Simulation summary

Hf2MnRh [P4/mmm], (110) surface, 4.5 Å film by PBEsol+SOC -> net magnetic moment μ 0.46 μB per atom
BaGa₄Al₃ [P4/mmm], substitutional Zn impurity at the Al site (8-fold site), 8.33% Zn doping by HSE06 -> density of states within about 0.4 eV of the Fermi energy 0.245 states/eV per atom
MnRuNiAl [F4̄3m], substitutional Co impurity at the Ru site, site fraction 1/8 by rMS-RPBEl -> density of states within about 0.4 eV of the Fermi energy 0.512 states/eV per atom, electron spin polarization in an energy window around E_F 79.23 %, total spin moment m_s of the cell 33.09 Bohr magnetons, largest local magnetic moment (spin contribution) 3.393 Bohr magnetons
PbAlO₃ [Pm3̄m] by PBEsol -> density of states within about 0.4 eV of the Fermi energy 0.591 states/eV per atom, isotropic shear modulus μ (Hill approximation) 64.27 GPa, E_VRH 169.5 GPa, elastic tensor component C11 208.2 GPa, elastic tensor component C12 129.9 GPa, elastic tensor component C44 89.64 GPa
Zr3Pt4 [R-3], Al substituting for Pt (site 1 of 3), 1 in 16 by WC -> density of states within about 0.4 eV of the Fermi energy 0.649 states/eV per atom
In₃Ga₃P₂Sb₄ [C222] by r²SCAN -> unit-cell parameter a 6.106 Å, cell parameter along the b axis 18.33 Å, c lattice constant 6.158 Å, mass density 5.313 g/cm³, mean nearest-neighbour (NN) spacing 2.594 Å, average bond length from Sb to its 4 closest atoms 2.714 Å
TaPt₂Pd [Pmmn] by HSE06 (remark: doubtful: it includes the strain energy of another functional's geometry) -> E_f -0.84 eV/atom
WV₃Se₈ [Cm], nanosheet, thickness 1 layer by rVV10 -> density of states within about 0.2 eV of the Fermi energy 0.392 states/eV per atom, electron spin polarization in an energy window around E_F 16.50 %, largest local magnetic moment (spin contribution) 0.985 Bohr magnetons
La4As2SbBi [P2/m] by r²SCAN -> unit-cell parameter a 7.821 Å, cell parameter along the b axis 4.516 Å, c lattice constant 7.878 Å
BaPd₂P₂ [Cmme], substitutional Pt impurity at the Pd site (4-fold site), site fraction 1/12 by rMS-RPBEl (remark: doubtful: the cells may differ in a second way, such as a distortion that only some of them made, so their differences needn't come from the stated change) -> substitution energy -0.15 eV
Ni2CuAl3 [P4/mmm] by r²SCAN -> unit-cell parameter a 2.890 Å, c lattice constant 8.690 Å, mass density 5.992 g/cm³, mean nearest-neighbour (NN) spacing 2.487 Å, minimum distance between any two atoms 2.469 Å
Pt₅Se₈Te₂ [P3m1], neutral antisite Pt on the Te sublattice (site 1 of 2), simulation box of 45 atoms by HSEsol -> density of states within about 0.4 eV of the Fermi energy 0.166 states/eV per atom
Ga₅N₂As₂Sb (112̄0) [R3m], film thickness 5.6 Å by r²SCAN -> EA 4.39 eV
Cu₂HgGeSe₂Te₂ [Fmm2] by r²SCAN+SOC (remark: doubtful: it includes the strain energy of another functional's geometry) -> E_f -0.21 eV/atom
WPt₆Ni [P4/mmm], neutral Pt vacancy (next to 8 Pt and 4 W), pure-element reservoirs, 32-atom supercell by SevenNet-0 (machine-learned potential) -> formation energy E_f 0.90 eV
Pt3In7 [Im-3m], Mn substituting for Pt, 1 in 12 by r²SCAN (remark: doubtful) -> total spin moment m_s of the cell 3.508 Bohr magnetons